Calculated properties

When NiMnF6 (R-3) is measured, the Curie-Weiss temperature is 44 K (LiSbF6 type). At the r²SCAN+U fit to orders level, NiMnF6 (R-3) (transition: Curie) shows a T$_C$^MFA (total-energy mapping) of 63 K, a paramagnetic Curie temperature θ$_p$ by total-energy mapping of magnetic orders of 60 K, a magnon bandwidth from energy mapping of 27 meV and a spin-wave stiffness D from energy mapping of 26 meV Å².